Relaxed structures from a DFT study of Sn on Ge's site next to a vacancy of Si in SiGe (F-43m)

They can include metastable forms and reference structures, such as a clean host or a free molecule. Learned potentials proposed many of the starting structures, and made any amorphous part.

A periodic cell (Ge255Si255Sn, net moment 2 μB), relaxed in r2SCAN:
511
Lattice="0 0 22.1869 -22.1869 0 0 0 -22.1869 0" pbc="T T T"
Ge -16.639 -19.412 0
Ge -11.094 -19.413 0.004
Ge -5.548 -19.413 0.004
Ge 0 -19.412 0
Ge -19.414 -16.639 0.001
Ge -13.867 -16.64 0.004
Ge -8.322 -16.641 0.005
Ge -2.775 -16.638 0.001
Ge -16.64 -13.863 0.005
Ge -11.095 -13.868 0.005
Ge -5.548 -13.866 0.001
Ge 0 -13.863 0
Ge -13.867 -11.094 0.004
Ge -8.32 -11.094 0.001
Ge -2.772 -11.091 -0.002
Ge -11.092 -8.321 0.001
Ge -5.544 -8.318 -0.002
Ge -13.866 -5.546 0
Ge -8.317 -5.546 -0.001
Ge -11.093 -2.773 0.001
Ge -13.866 0.001 0
Ge -8.317 0.001 0.005
Si -20.799 -20.8 1.384
Si -15.254 -20.8 1.387
Si -9.708 -20.802 1.39
Si -4.158 -20.8 1.384
Si -18.027 -18.027 1.388
Si -12.482 -18.028 1.391
Si -6.938 -18.029 1.393
Si -1.389 -18.027 1.387
Si -20.802 -15.252 1.387
Si -15.255 -15.255 1.39
Si -9.711 -15.258 1.394
Si -4.163 -15.254 1.389
Si -18.028 -12.476 1.387
Si -12.483 -12.484 1.393
Si -6.936 -12.482 1.389
Si -1.388 -12.479 1.387
Si -20.8 -9.703 1.383
Si -15.254 -9.705 1.384
Si -9.708 -9.71 1.389
Si -4.16 -9.706 1.386
Si -18.026 -6.927 1.378
Si -12.481 -6.936 1.387
Si -6.933 -6.934 1.387
Si -1.385 -6.931 1.382
Si -20.796 -4.155 1.377
Si -15.254 -4.158 1.384
Si -9.706 -4.161 1.387
Si -4.157 -4.159 1.383
Si -18.026 -1.385 1.383
Si -12.481 -1.387 1.388
Si -6.93 -1.387 1.387
Si -1.381 -1.385 1.378
Ge -19.414 -19.414 2.773
Ge -13.869 -19.415 2.777
Ge -8.327 -19.415 2.782
Ge -2.778 -19.413 2.774
Ge -16.641 -16.642 2.777
Ge -11.099 -16.645 2.784
Ge -5.551 -16.641 2.777
Ge -0.002 -16.639 2.774
Ge -19.414 -13.865 2.774
Ge -13.869 -13.874 2.782
Ge -8.323 -13.869 2.778
Ge -2.775 -13.866 2.774
Ge -16.64 -11.096 2.776
Ge -11.095 -11.097 2.777
Ge -5.548 -11.094 2.774
Ge 0 -11.091 2.771
Ge -19.412 -8.317 2.767
Ge -13.867 -8.324 2.774
Ge -8.32 -8.322 2.774
Ge -2.772 -8.318 2.771
Ge -22.184 -5.543 2.766
Ge -16.64 -5.546 2.77
Ge -11.093 -5.548 2.774
Ge -5.545 -5.546 2.771
Ge -19.413 -2.772 2.769
Ge -13.868 -2.773 2.773
Ge -8.319 -2.773 2.774
Ge -2.77 -2.771 2.767
Ge -16.641 0 2.774
Ge -11.096 0 2.777
Ge -5.55 0.001 2.776
Ge 0.001 0.001 2.77
Si -18.029 -20.802 4.161
Si -12.486 -20.804 4.166
Si -6.945 -20.802 4.17
Si -1.391 -20.801 4.156
Si -20.801 -18.028 4.16
Si -15.258 -18.032 4.166
Si -9.718 -18.034 4.174
Si -4.167 -18.029 4.163
Si -18.028 -15.255 4.162
Si -12.488 -15.264 4.174
Si -6.94 -15.258 4.166
Si -1.391 -15.255 4.161
Si -20.802 -12.48 4.159
Si -15.256 -12.491 4.17
Si -9.712 -12.486 4.166
Si -4.164 -12.482 4.162
Si -18.028 -9.707 4.156
Si -12.483 -9.713 4.163
Si -6.936 -9.71 4.162
Si -1.388 -9.707 4.159
Si -20.8 -6.933 4.154
Si -15.255 -6.937 4.156
Si -9.708 -6.937 4.161
Si -4.16 -6.934 4.159
Si -18.028 -4.161 4.156
Si -12.481 -4.161 4.16
Si -6.933 -4.162 4.159
Si -1.386 -4.16 4.154
Si -20.801 -1.387 4.156
Si -15.256 -1.388 4.161
Si -9.709 -1.388 4.162
Si -4.161 -1.387 4.156
Ge -0.006 -19.412 5.542
Ge -19.415 -16.639 5.548
Ge -2.78 -16.641 5.548
Ge -5.552 -13.869 5.549
Ge -0.003 -13.866 5.546
Ge -19.414 -11.093 5.545
Ge -8.323 -11.098 5.549
Ge -2.775 -11.094 5.546
Ge -16.64 -8.325 5.543
Ge -11.095 -8.326 5.548
Ge -5.548 -8.322 5.546
Ge 0 -8.319 5.543
Ge -13.866 -5.552 5.542
Ge -19.414 -5.548 5.542
Ge -8.32 -5.549 5.546
Ge -2.773 -5.546 5.543
Ge -16.643 -2.775 5.546
Ge -11.093 -2.774 5.548
Ge -5.547 -2.773 5.545
Ge -0.002 -2.773 5.542
Ge -19.416 -0.002 5.546
Ge -2.779 0.001 5.542
Ge -16.643 -19.419 5.552
Ge -11.108 -19.421 5.565
Ge -5.556 -19.415 5.553
Ge -13.874 -16.654 5.565
Ge -8.328 -16.645 5.555
Ge -16.642 -13.884 5.564
Ge -11.099 -13.875 5.555
Ge -13.869 -11.102 5.553
Ge -13.873 -0.002 5.552
Ge -8.338 -0.002 5.564
Si -20.809 -20.803 6.926
Si -15.264 -20.81 6.945
Si -4.165 -20.802 6.934
Si -18.03 -18.031 6.937
Si -6.947 -18.034 6.943
Si -1.391 -18.028 6.932
Si -20.803 -15.254 6.934
Si -9.718 -15.264 6.944
Si -4.168 -15.257 6.937
Si -18.028 -12.482 6.934
Si -12.487 -12.494 6.943
Si -6.94 -12.486 6.937
Si -1.391 -12.481 6.934
Si -20.802 -9.707 6.932
Si -15.255 -9.711 6.934
Si -9.711 -9.714 6.937
Si -4.163 -9.709 6.934
Si -18.029 -6.941 6.925
Si -12.482 -6.938 6.932
Si -6.935 -6.937 6.934
Si -1.388 -6.934 6.931
Si -20.803 -4.163 6.927
Si -15.256 -4.168 6.926
Si -9.707 -4.162 6.934
Si -4.161 -4.161 6.932
Si -18.029 -1.389 6.933
Si -12.485 -1.39 6.937
Si -6.935 -1.388 6.934
Si -1.395 -1.388 6.925
Si -9.738 -20.808 6.965
Si -12.501 -18.047 6.963
Si -15.262 -15.285 6.965
Ge -19.427 -19.408 8.31
Ge -8.337 -19.42 8.334
Ge -2.778 -19.413 8.32
Ge -11.107 -16.653 8.333
Ge -5.557 -16.644 8.325
Ge -0.006 -16.638 8.318
Ge -19.415 -13.867 8.319
Ge -13.874 -13.884 8.334
Ge -8.328 -13.874 8.325
Ge -2.78 -13.868 8.321
Ge -16.641 -11.097 8.322
Ge -11.098 -11.103 8.325
Ge -5.551 -11.097 8.321
Ge -0.002 -11.093 8.319
Ge -19.414 -8.321 8.319
Ge -13.867 -8.325 8.32
Ge -8.322 -8.326 8.321
Ge -2.775 -8.321 8.318
Ge -16.64 -5.559 8.308
Ge -11.092 -5.553 8.318
Ge -5.547 -5.548 8.319
Ge -0.001 -5.547 8.317
Ge -19.418 -2.777 8.314
Ge -13.862 -2.786 8.31
Ge -8.321 -2.774 8.319
Ge -2.775 -2.773 8.319
Ge -16.648 -0.007 8.33
Ge -5.55 0 8.322
Ge -0.012 0.001 8.308
Ge -13.891 -19.438 8.36
Ge -16.648 -16.686 8.368
Ge -11.14 -0.008 8.367
Si -18.047 -20.797 9.703
Si -6.939 -20.804 9.711
Si -1.39 -20.799 9.704
Si -20.806 -18.025 9.705
Si -9.734 -18.046 9.726
Si -4.166 -18.028 9.708
Si -18.031 -15.255 9.711
Si -12.499 -15.28 9.726
Si -6.947 -15.263 9.713
Si -1.392 -15.253 9.707
Si -20.802 -12.48 9.707
Si -15.258 -12.485 9.711
Si -9.717 -12.493 9.713
Si -4.167 -12.484 9.709
Si -18.027 -9.708 9.706
Si -12.482 -9.712 9.708
Si -6.938 -9.713 9.709
Si -1.389 -9.707 9.707
Si -20.803 -6.934 9.705
Si -15.253 -6.936 9.704
Si -9.706 -6.938 9.707
Si -4.161 -6.936 9.707
Si -18.033 -4.179 9.687
Si -12.479 -4.165 9.705
Si -6.933 -4.161 9.707
Si -1.388 -4.162 9.705
Si -20.82 -1.392 9.687
Si -15.251 -1.406 9.703
Si -9.709 -1.39 9.711
Si -4.161 -1.387 9.706
Si -12.567 -20.835 9.796
Si -15.289 -18.114 9.796
Ge -11.13 -19.437 11.117
Ge -5.551 -19.415 11.095
Ge -0.003 -19.412 11.092
Ge -13.89 -16.676 11.117
Ge -8.337 -16.653 11.101
Ge -19.429 -16.627 11.088
Ge -2.779 -16.64 11.093
Ge -16.643 -13.871 11.099
Ge -11.107 -13.883 11.101
Ge -5.556 -13.873 11.095
Ge -0.007 -13.861 11.092
Ge -19.414 -11.093 11.094
Ge -13.869 -11.097 11.095
Ge -8.327 -11.102 11.095
Ge -2.778 -11.093 11.092
Ge -16.639 -8.32 11.092
Ge -11.093 -8.325 11.093
Ge -5.547 -8.324 11.092
Ge 0 -8.319 11.092
Ge -8.315 -5.553 11.092
Ge -19.412 -5.547 11.088
Ge -13.866 -5.549 11.092
Ge -2.773 -5.547 11.092
Ge -16.644 -2.795 11.058
Ge -11.081 -2.788 11.088
Ge -5.546 -2.773 11.094
Ge -0.001 -2.772 11.088
Ge -19.436 -0.003 11.058
Ge -8.325 -0.002 11.099
Ge -2.774 0.001 11.092
Ge -16.682 -19.531 11.218
Ge -13.983 -0.041 11.217
Si -17.938 -1.297 12.402
Si -20.794 -20.793 12.473
Si -9.716 -20.809 12.489
Si -4.161 -20.8 12.48
Si -12.557 -18.103 12.513
Si -18.051 -18.018 12.479
Si -6.939 -18.032 12.484
Si -1.39 -18.024 12.478
Si -15.263 -15.262 12.489
Si -9.734 -15.28 12.489
Si -4.165 -15.254 12.481
Si -20.81 -15.245 12.483
Si -18.029 -12.48 12.482
Si -12.485 -12.485 12.484
Si -6.943 -12.489 12.483
Si -1.391 -12.476 12.482
Si -20.799 -9.703 12.479
Si -15.254 -9.707 12.48
Si -9.708 -9.711 12.481
Si -4.158 -9.704 12.482
Si -18.023 -6.93 12.476
Si -12.478 -6.936 12.478
Si -6.93 -6.937 12.482
Si -1.371 -6.917 12.478
Si -15.247 -4.153 12.473
Si -9.699 -4.169 12.483
Si -4.157 -4.159 12.479
Si -20.758 -4.118 12.47
Si -12.471 -1.41 12.479
Si -6.934 -1.388 12.482
Si -1.383 -1.382 12.476
Sn -16.126 -21.672 13.336
Ge -19.336 -2.695 13.831
Ge -22.181 -22.178 13.857
Ge -13.967 -19.514 13.911
Ge -19.437 -19.378 13.87
Ge -8.324 -19.419 13.87
Ge -2.775 -19.412 13.866
Ge -11.133 -16.68 13.875
Ge -16.651 -16.646 13.873
Ge -5.551 -16.642 13.868
Ge -0.013 -16.628 13.866
Ge -19.417 -13.864 13.869
Ge -13.873 -13.871 13.87
Ge -8.335 -13.881 13.868
Ge -2.78 -13.862 13.866
Ge -16.641 -11.093 13.867
Ge -11.096 -11.097 13.868
Ge -5.549 -11.095 13.865
Ge 0 -11.089 13.866
Ge -19.409 -8.315 13.863
Ge -13.865 -8.321 13.866
Ge -8.316 -8.326 13.866
Ge -2.763 -8.31 13.863
Ge -11.082 -5.559 13.866
Ge -22.158 -5.517 13.856
Ge -16.631 -5.54 13.857
Ge -5.543 -5.546 13.866
Ge -13.832 -2.796 13.87
Ge -8.317 -2.776 13.869
Ge -2.769 -2.769 13.863
Ge -11.1 -0.01 13.873
Ge -5.547 0 13.867
Si -1.384 -20.797 15.248
Si -17.935 -20.723 15.157
Si -20.787 -6.916 15.245
Si -15.251 -6.93 15.248
Si -18.003 -4.124 15.228
Si -1.37 -4.146 15.245
Si -20.764 -1.362 15.228
Si -15.177 -1.294 15.157
Si -12.472 -20.804 15.274
Si -6.934 -20.802 15.255
Si -20.821 -18.007 15.26
Si -15.257 -18.018 15.273
Si -9.709 -18.03 15.257
Si -4.162 -18.027 15.253
Si -18.031 -15.251 15.256
Si -12.484 -15.255 15.257
Si -6.936 -15.254 15.255
Si -1.395 -15.245 15.255
Si -20.802 -12.476 15.254
Si -15.256 -12.48 15.255
Si -9.708 -12.482 15.255
Si -4.162 -12.476 15.255
Si -18.026 -9.703 15.252
Si -12.481 -9.708 15.253
Si -6.93 -9.708 15.255
Si -1.381 -9.698 15.252
Si -9.699 -6.941 15.255
Si -4.152 -6.928 15.252
Si -12.461 -4.18 15.26
Si -6.929 -4.161 15.254
Si -9.704 -1.39 15.256
Si -4.157 -1.385 15.252
Ge -19.334 -22.152 16.558
Ge -2.769 -22.183 16.636
Ge -5.547 -19.414 16.641
Ge -0.002 -19.408 16.639
Ge -19.418 -16.633 16.644
Ge -8.321 -16.639 16.642
Ge -2.775 -16.639 16.641
Ge -16.643 -13.864 16.643
Ge -11.093 -13.867 16.642
Ge -5.547 -13.865 16.64
Ge -0.002 -13.862 16.64
Ge -19.413 -11.089 16.639
Ge -13.868 -11.093 16.641
Ge -8.319 -11.094 16.64
Ge -2.77 -11.087 16.638
Ge -22.177 -8.306 16.633
Ge -16.637 -8.315 16.636
Ge -11.093 -8.321 16.641
Ge -5.541 -8.317 16.638
Ge -19.395 -5.519 16.62
Ge -13.862 -5.548 16.639
Ge -8.316 -5.549 16.64
Ge -2.76 -5.537 16.633
Ge -22.159 -2.754 16.62
Ge -11.087 -2.777 16.644
Ge -5.542 -2.772 16.639
Ge -16.606 -2.693 16.558
Ge -8.318 -0.002 16.643
Ge -16.645 -19.381 16.659
Ge -11.083 -19.409 16.652
Ge -13.863 -16.629 16.652
Ge -13.835 -0.005 16.659
Si -20.757 -20.79 17.982
Si -15.247 -20.793 18.019
Si -9.7 -20.803 18.035
Si -4.158 -20.8 18.025
Si -18.033 -18.008 18.045
Si -12.479 -18.026 18.03
Si -6.934 -18.027 18.028
Si -1.389 -18.025 18.029
Si -9.708 -15.254 18.029
Si -4.161 -15.252 18.028
Si -20.804 -15.247 18.03
Si -15.257 -15.246 18.035
Si -18.028 -12.476 18.028
Si -12.481 -12.48 18.028
Si -6.934 -12.48 18.029
Si -1.387 -12.474 18.027
Si -20.796 -9.697 18.022
Si -15.254 -9.704 18.025
Si -9.706 -9.708 18.028
Si -4.157 -9.703 18.026
Si -18.02 -6.916 18.013
Si -12.479 -6.935 18.029
Si -6.928 -6.933 18.027
Si -1.379 -6.926 18.022
Si -9.701 -4.163 18.03
Si -4.151 -4.156 18.022
Si -20.788 -4.147 18.013
Si -15.244 -4.116 17.982
Si -18.002 -1.361 17.989
Si -12.461 -1.393 18.045
Si -6.93 -1.387 18.028
Si -1.37 -1.379 18.013
Ge -22.156 -22.177 19.383
Ge -16.631 -22.177 19.406
Ge -19.412 -19.408 19.413
Ge -13.866 -19.412 19.415
Ge -8.316 -19.412 19.419
Ge -2.774 -19.412 19.414
Ge -16.64 -16.629 19.424
Ge -11.093 -16.639 19.418
Ge -5.548 -16.639 19.415
Ge -0.001 -16.638 19.414
Ge -19.414 -13.862 19.416
Ge -13.866 -13.862 19.419
Ge -8.32 -13.867 19.416
Ge -2.773 -13.863 19.413
Ge -22.184 -11.085 19.41
Ge -16.639 -11.09 19.413
Ge -11.093 -11.094 19.415
Ge -5.545 -11.091 19.413
Ge -19.407 -8.306 19.404
Ge -13.866 -8.32 19.414
Ge -8.317 -8.319 19.413
Ge -2.768 -8.314 19.409
Ge -22.177 -5.536 19.403
Ge -16.631 -5.516 19.383
Ge -11.091 -5.547 19.414
Ge -5.539 -5.543 19.41
Ge -19.394 -2.754 19.385
Ge -13.862 -2.771 19.413
Ge -8.316 -2.773 19.416
Ge -2.76 -2.766 19.404
Ge -11.083 0.001 19.424
Ge -5.544 0.001 19.413
Si -18.023 -20.797 20.796
Si -12.478 -20.799 20.802
Si -6.93 -20.801 20.803
Si -1.371 -20.798 20.784
Si -20.803 -18.025 20.801
Si -15.253 -18.024 20.802
Si -9.707 -18.028 20.804
Si -4.162 -18.027 20.803
Si -12.482 -15.253 20.804
Si -6.935 -15.255 20.804
Si -1.388 -15.251 20.801
Si -18.029 -15.246 20.807
Si -20.801 -12.474 20.8
Si -15.255 -12.477 20.803
Si -9.708 -12.482 20.804
Si -4.161 -12.479 20.801
Si -18.026 -9.698 20.794
Si -12.481 -9.708 20.803
Si -6.933 -9.707 20.801
Si -1.385 -9.702 20.798
Si -20.796 -6.926 20.793
Si -15.252 -6.917 20.784
Si -9.705 -6.934 20.801
Si -4.156 -6.931 20.798
Si -12.479 -4.162 20.801
Si -6.928 -4.16 20.8
Si -1.379 -4.155 20.793
Si -18.02 -4.146 20.783
Si -20.787 -1.379 20.783
Si -15.251 -1.382 20.796
Si -9.7 -1.388 20.807
Si -4.152 -1.385 20.794
Ge -19.409 -22.183 22.182
Ge -2.763 -22.184 22.177
Ge -19.412 -11.087 22.184
Ge -22.183 -8.314 22.181
Ge -16.638 -8.31 22.177
Ge -19.407 -5.536 22.174
Ge -2.768 -5.542 22.181
Ge -22.177 -2.766 22.174
Ge -16.637 -2.768 22.182
Ge -5.541 -2.771 22.184
